## aluminium [Fm-3m, No. 225], relaxed [100] tensile loading at a fixed hydrostatic pressure of 8 GPa, with the pressurized crystal as the stress and strain reference
r2SCAN meta-GGA results
stiffness of the softest long-wavelength acoustic wave (at 12.5% tensile strain): 17.7 GPa
stiffness of the softest long-wavelength acoustic wave (at 15% tensile strain): 13.1 GPa